DFT results

the reaction RhH(CO)4* + H* → Rh(CO)4* + H2* on Rh(111) precovered with 9.9 H per nm², 1.01 nm² cell; rev-vdW-DF2 (remark: this method missed its lab check on clean surfaces' barriers; an adsorbed state may be short-lived; it may split as it lands; the path may rise further; only an estimate, as no saddle converged); ΔE‡ from the separately adsorbed reactants: 0.62 eV
ZnO, missing zinc atom next to silver replacing zinc (V_Zn–Ag_Zn), lowest-energy configuration for each charge state; r2SCAN (remark: not checked against measurements); ΔV_rel (q = -1, E_F = E_V): 0.5 Å3; relaxation volume in charge state -1 with the Fermi level at the conduction band minimum: -1.2 Å3; slope of defect formation energy vs. (001) biaxial tensile strain, charge state -1, Fermi level at VBM: -9 meV/%; strain derivative of the defect formation energy for uniaxial stress along [100] (tensile strain positive), charge state -1, E_F at the VBM, minimum over defect orientations: -30 meV/%; max. dE_f/dε over orientations (uniaxial stress ∥ [100], tensile ε > 0, q = -1, E_F = E_VBM): 11 meV/%
Cl-modified Al(111) (4.8 Cl nm⁻² added to the bare surface), recoil ejection of AlCl from the surface, kick along the outward normal to the group fragment of 1 Al and 1 Cl as a whole with ligands that it shared with its neighbours, which has 9 Al-Al and 1 Cl-Al bonds to the surface and whose Al lies 5.60 Å below the highest atom, 0.83 nm² cell at 0 K; PBEsol on r²SCAN geometries (remark: the same calculation in r2SCAN missed its lab check on differences between elements' cohesive energies); frozen-atom removal energy (to take neutral fragment of 1 Al and 1 Cl far away with every atom frozen): 5.12 eV
the reaction SiH2I2* → SiHI2* + H* on Si-terminated tetragonal MoSi2(112) precovered with 8.1 Cl per nm², 1.24 nm² cell; RPBE//rev-vdW-DF2 (remark: the layer has a lower arrangement that the search missed; the surface itself rearranges; the layer rearranges into a higher form than its reference, and a lower one may exist; may include a further rebuilding of the surface; the clean surface was searched harder than the layer; it binds differently on the clean surface); difference in gas-referenced transition-state energy between the covered and clean surfaces (covered − clean): 2.84 eV
ferroelectric orthorhombic HfO2, missing oxygen atom next to titanium replacing hafnium (V_O–Ti_Hf), charge -2, spin 1, on the O site with 4 Hf at a mean 2.18 Å, about C1 symmetry, nucleus: Hf with 7 O at 2.05 to 2.23 Å, 3.5 Å from the atom with the most spin; PBEsol on HSE06 geometries (remark: the electron may be partly the host's own); integrated spin magnetization in the atom's Voronoi volume: 0.009 electrons
amorphous indium-zinc oxide (1:2 In:Zn), Zn atom (bonded to 4 O at 1.90 to 2.07 Å), pristine structure from quench run 5; r²SCAN with semicore states (remark: such values missed their lab check; a learned potential made the glass); ⁶⁷Zn NQCC (C_Q): 22.7 MHz
amorphous indium-zinc oxide (2:1 In:Zn), In atom (bonded to 6 O; 3.72 Å from the defect) at interstitial H (charge +1; as a hydroxyl; nearest metals In at 2.6 Å, In at 2.6 Å, In at 2.9 Å, In at 3.4 Å and In at 3.5 Å); r2SCAN (remark: not checked against measurements; a learned potential made the glass; without the cell's charged background, about 0.2 eV higher per unit of positive charge; with the core hole its sign may differ); In 1s binding energy shift in the initial-state approximation, relative to the In mean in the pristine film: 0.15 eV; ΔE_B(In 1s, initial state) with respect to the same site in the defect-free cell: -0.03 eV
gaseous LaCl2(NiPr2)⁻, doublet, anion of: dichloro(diisopropylamido)lanthanum; ωB97X-D3(BJ); distance from the lanthanum centre to a ligand chlorine atom: 2.704 Å; La–N separation: 2.356 Å; Cl–La–Cl angle: 109 °; minimum bond angle θ(Cl–La–N): 118 °; maximum Cl–La–N valence angle: 120 °
Si42C10O64 model of amorphous silicon oxycarbide containing 9 at.% carbon and no hydrogen, reaction Si-O + H2S → Si-SH + H-O of one molecule with one Si-O bond, before the molecule approaches, at one typical 1.67 Å bond: attacked Si has 3 O and 1 C neighbours, leaving O has 2 Si neighbours at 131° to the bond; r²SCAN+rVV10 (remark: the glass is a bond-switching model); Bader charge on the attacked Si atom: 3.09 e; Bader effective charge of the departing O atom: -1.62 e
Zn0.67Mg0.33O (wurtzite), Al content 12.5% of cation sites, compensating cation vacancies 6.25% of cation sites, zero stress, single Zn23Mg16Al6O48 SQS, lowest-energy unconstrained switching path found, 48 f.u. reversed; r²SCAN+rVV10; transition-state cell volume normalized per cation site: 22.14 Å3; saddle-point c/a ratio: 1.407; calculated bandgap (at the transition state): 2.21 eV
BN in F-43m, vacancy of N, net spin 1 μB at charge 0 and 0 μB at charge -1; HSE06 (remark: such values missed their lab check); emission FWHM at 0 K for hole capture in charge state -1: 0.87 eV
a-InGaZnO (In:Ga:Zn = 1:1:4), O atom (bonded to 1 In and 3 Zn; 3.47 Å from the defect) at an O vacancy with one H 4.2 Å away (charge -1; as H on metal; the missing O was bonded to 1 In and 3 Zn; the metals nearest to the vacant site are Ga at 1.5 Å, In at 1.8 Å, Zn at 2.5 Å, Zn at 2.6 Å and Zn at 3.3 Å); r2SCAN (remark: such values missed their lab check; a learned potential made the glass; metals trap two of the electrons, and in HSE06 such forms are almost never as stable as charge +1); ¹⁷O quadrupolar coupling constant C_Q: -1.80 MHz; asymmetry parameter η of the electric field gradient tensor: 0.41
S-covered Si(100) at 6.8 S atoms/nm², starting from the clean p(2×2) buckled-dimer surface, A = 1.18 nm² per surface cell; r²SCAN+rVV10 (remark: a rebuilt layer, which a real surface needn't reach); mean Bader charge before modification of surface Si bonded to 2 S of the added atoms: -0.01 e; mean net atomic charge (Bader) after modification, surface Si with 2 added S neighbors: 1.24 e; average backbond length to Si before the modification for surface Si bound to 2 of the added S (intact backbonds only): 2.350 Å; mean Si–Si back-bond length after modification, intact back bonds of surface Si bonded to 2 added S: 2.377 Å
rutile SnO2 in P42/mnm, nickel replacing tin (Ni_Sn), overall spin moment 3 μB when the defect charge is -1, 2 μB when it is -2; HISS (remark: the spin is unsure; such values missed their lab check); E_em^vert (e⁻ capture, initial q = -1): 1.01 eV; vertical electron photoionization energy of the defect in charge state -2: 2.65 eV; photon energy of vertical emission on hole capture at charge -2, if radiative: 1.40 eV; vertical optical transition energy for hole ionization at q = -1: 3.04 eV
a-InGaZnO (In:Ga:Zn = 2:3:1), O atom (of a hydroxyl; neighbours Zn at 2.02 Å (which has 4 O), In at 2.19 Å (6 O), In at 2.25 Å (6 O); H at 1.017 Å; 1.02 Å from the defect) at interstitial H (charge +1; as a hydroxyl; nearest metals Ga at 2.5 Å, In at 2.6 Å, Zn at 2.7 Å, In at 2.8 Å and Ga at 2.8 Å); HSE06 on r²SCAN geometries (remark: such values missed their lab check; a learned potential made the glass); ¹⁷O quadrupolar coupling constant C_Q: -3.49 MHz; asymmetry parameter η of the electric field gradient tensor: 0.42
a-InGaZnO (In:Ga:Zn = 3:2:1), Ga atom (bonded to 4 O; to 5 O without the defect; 3.60 Å from the defect) at an O vacancy (charge +2; the missing O was bonded to 1 In and 2 Ga; nearest metals In at 1.9 Å, Ga at 2.2 Å, Ga at 2.7 Å, Ga at 3.4 Å and Ga at 3.5 Å); r2SCAN (remark: not checked against measurements; a learned potential made the glass; includes a lasting rearrangement of the glass; without the cell's charged background, about 0.2 eV higher per unit of positive charge; with the core hole its sign may differ); Ga 1s binding energy shift in the initial-state approximation, relative to the Ga mean in the pristine film: 0.32 eV; ΔE_B(Ga 1s, initial state) with respect to the same site in the defect-free cell: 0.22 eV
amorphous gallium-zinc oxide (1:5 Ga:Zn), Zn atom (bonded to 4 O and 1 H; to 4 O without the defect; 1.76 Å from the defect) at an O vacancy with one H 2.3 Å away (charge -1; as H on metal; the missing O was bonded to 2 Ga and 1 Zn; the metals nearest to the vacant site are Ga at 1.6 Å, Ga at 1.8 Å, Zn at 2.5 Å, Zn at 2.9 Å and Zn at 3.3 Å); r2SCAN (remark: not checked against measurements; a learned potential made the glass; metals trap two of the electrons, and in HSE06 such forms are almost never as stable as charge +1; without the cell's charged background, about 0.2 eV higher per unit of positive charge; with the core hole its sign may differ); Zn 1s binding energy shift in the initial-state approximation, relative to the Zn mean in the pristine film: 0.06 eV; ΔE_B(Zn 1s, initial state) with respect to the same site in the defect-free cell: 0.17 eV
amorphous indium-gallium oxide (2:1 In:Ga), O atom (neighbours Ga at 1.79 Å (which has 4 O), In at 2.04 Å (5 O), In at 2.27 Å (4 O); 3.27 Å from the defect) at an O vacancy (charge 0; the missing O was bonded to 2 In and 1 Ga; nearest metals In at 1.7 Å, In at 1.9 Å, Ga at 2.0 Å, In at 3.6 Å and In at 3.8 Å); LAK on r²SCAN geometries (remark: such values missed their lab check; a learned potential made the glass); ¹⁷O quadrupolar coupling constant C_Q: 3.77 MHz; asymmetry parameter η of the electric field gradient tensor: 0.79
bare TiN(100) surface with no adsorbates, band of the rock of CH3 bonded to Si (mixed with the antisymmetric Si-C stretch of CH3 bonded to Si; the 2nd highest in wavenumber of 3 such; one mode per cell) at the reacting site after the step SiMe3Cl → SiMe3* + Cl*, A_cell = 1.2 nm²; PBEsol (remark: such values missed their lab check in r2SCAN+rVV10; the product may have lower forms); harmonic vibrational frequency: 721 cm-1
single layer of WSe2, one impact of a neutral 25 eV Ar atom, incident normally, aim point 0.1 Å from the uppermost atom, Se, path passing top-level Se at 0.10 Å and W 1.7 Å below the top at 1.81 Å, slab at 0 K; PBEsol on r²SCAN geometries (remark: not checked against measurements; one trajectory, not a mean); permanent energy change of the relaxed substrate and any sputtered or scattered species at rest, referenced to the unbombarded substrate and free projectile: 5.95 eV
Mo(110), with half a layer of O in threefold hollows (2×1), N atom (in C4H10N; bonded to 2 C, and to 2 Mo of the surface) of reacted Hf(NEt2)4 (split into C12H30HfN3 (on O) and C4H10N (on Mo)), coverage 0.55 per nm²; r²SCAN ΔSCF on r²SCAN+rVV10 geometries (remark: not checked against measurements; other products may be lower); core-level N 1s binding-energy shift (relative to N bonded to 2 C and Hf in gaseous Hf(NEt2)4, after adding the adsorbate-free surface's work function): 0.55 eV; initial-state part of the N 1s shift (relative to N bonded to 2 C and Hf in gaseous Hf(NEt2)4, after adding the adsorbate-free surface's work function): 2.87 eV; final-state (screening) part of the N 1s shift (relative to N bonded to 2 C and Hf in gaseous Hf(NEt2)4, after adding the adsorbate-free surface's work function): -2.32 eV
SiO2(101) (α-cristobalite, 4.9 single silanols/nm²), band of the O-H stretch of weakly hydrogen-bonded OH bonded to Si (the higher in wavenumber of 2 such; 2 modes per cell) at the reacting site before the step Ge-O-H* + HfCl4 → Ge-O-HfCl3* + HCl (earlier: GeCl4 binds at O-H and loses Cl as HCl, then H2O replaces the grafted group's Cl with OH, releasing HCl (three times)), A_cell = 1.6 nm²; PBEsol (remark: not checked against measurements); I_IR per cell (E ⊥ surface): 3.5 km/mol
single H trapped at an O vacancy in amorphous In–Si–O with an In:Si cation ratio of 5:1, mean over 3 sites with 3 In around the site, Fermi level at the conduction band minimum, against ½O2 and ½H2; HSE06 (remark: a learned potential made the glass; not checked against measurements); formation energy at charge +1: 2.49 eV
AlN(10-10) (clean surface), F atom (in F4Mo; bonded to Mo, and to Al of the surface; F-Mo 2.24 Å, F-surface Al 1.78 Å) of reacted MoF6 (split into F4Mo (on Al and N) and 2 × F (on Al)), at a coverage of 1.08/nm²; PBEsol ΔSCF on r²SCAN+rVV10 geometries (remark: its lab check passed, but had no case like this; other products may be lower); binding energy E_b of the fluorine 1s level with respect to the vacuum level of the surface without adsorbates (calibrated to one measured line): 690.37 eV
reaction Ir(hfac)(CO)2* → Ir(CO)2* + hfac* on Ir(211) precovered with 7.7 CO per nm², 1.82 nm² cell, hfac: hexafluoroacetylacetonate; rev-vdW-DF2 (remark: this method missed its lab check on clean surfaces' barriers; it may split as it lands; only an estimate, as no saddle converged); forward activation barrier from the adsorbed reactant: 0.41 eV
F⁻-mediated splitting of SiH2(GeH3)-GeH3 (SiGe model cluster) at its Si–Ge bond under aqueous conditions, with 2 extra explicit water molecules and 1 M etchant, via an associative route; PBE0-D3(BJ)/SMD//B3LYP-D4 (remark: this method missed its lab check; no saddle was found, so a constrained structure stands in for it; in ωB97M-V/SMD it lies below a neighboring minimum, so is no barrier from that side); Gibbs free energy of TS2 (Si–Ge bond cleavage) relative to the separated reactants at 25 °C: 63.6 kJ mol⁻¹
amorphous Ga-Zn oxide (Ga:Zn = 5:1), Ga atom (neighbours O at 1.92, 1.95, 2.06 and 2.09 Å; H at 1.54 Å; nearest metal Ga at 3.02 Å; 1.54 Å from the defect) at an O vacancy holding one H (charge -1; as H on metal; the missing O was bonded to 3 Ga; nearest metals Ga at 1.6 Å, Ga at 1.7 Å, Ga at 2.1 Å, Ga at 3.2 Å and Ga at 3.6 Å); r²SCAN ΔSCF (remark: not checked against measurements; a learned potential made the glass; metals trap two of the electrons; without the cell's charged background, about 0.2 eV higher per unit of positive charge); Ga 2p core-level binding energy shift relative to the Ga average in the defect-free film: -0.39 eV
m-ZrO2, tantalum replacing zirconium (Ta_Zr), 0 charge state, S = 1/2, symmetry close to C1; DD-PBE0 on HSE06 geometries; spin population summed over all O atoms: 0.24 electrons; spin population summed over all Ta atoms: 0.64 electrons; spin population summed over all Zr atoms: 0.11 electrons
the aqueous cleavage of the Ta-O bond of TaO(OH)2-OTaO(OH)2 (a cluster model of Ta2O5) by acid hydrolysis with H3O⁺, 6 further explicit waters, etchant at 1 mol/L, hydrolysis; r²SCAN-D4/SMD//B3LYP-D4 (remark: this method missed its lab check; includes the metal's uptake of water; the metal may hold too few waters; forms with a further bridge, which can be much lower, were left out); Gibbs free energy of activation for Ta–O bond cleavage at 25 °C relative to the separated reactants: -51.0 kJ mol⁻¹; ΔG(separated reactants → product complex) at 25 °C: -87.2 kJ mol⁻¹
a-InGaZnO (In:Ga:Zn = 3:1:1), O atom (bonded to 3 In; 3.88 Å from the defect) at an O vacancy (charge 0; the missing O was bonded to 2 In and 2 Zn; nearest metals Zn at 1.5 Å, In at 1.9 Å, In at 2.3 Å, Zn at 2.3 Å and Zn at 3.5 Å); r2SCAN (remark: such values missed their lab check; a learned potential made the glass; it may ionize in a larger cell); ¹⁷O quadrupolar coupling constant C_Q: 3.89 MHz; asymmetry parameter η of the electric field gradient tensor: 0.38
a-InGaZnO (In:Ga:Zn = 1:4:1), O atom (bonded to 1 In, 1 Ga and 1 Zn; to 1 In, 2 Ga and 1 Zn without the defect; 3.81 Å from the defect) at interstitial H (charge -1; as a hydroxyl; nearest metals Ga at 2.5 Å, Ga at 2.6 Å, In at 2.8 Å, Ga at 2.8 Å and Ga at 3.6 Å); LAK on r²SCAN geometries (remark: such values missed their lab check; a learned potential made the glass; metals trap two of the electrons, and in HSE06 such forms are almost never as stable as charge +1; the sign means little, as η is near 1); ¹⁷O quadrupolar coupling constant C_Q: -4.36 MHz
gas-phase reaction MgCp(CF3) → MgCp + CF3; a collision-limit estimate on ωB97M(2)//PBE0-D3(BJ) (remark: not checked against measurements); upper limit of log10 k∞ (k∞ in s⁻¹) at 200 °C: -13.0; upper limit of log10 k∞ (k∞ in s⁻¹) at 300 °C: -7.5; upper limit of log10 k∞ (k∞ in s⁻¹) at 400 °C: -3.7